Simulation summary

zinc-blende SiGe / LDA (remark: doubtful: it includes the strain energy of another functional's geometry) / mixing energy relative to Ge and Si in the Fd3̄m structure: 12.04 meV/atom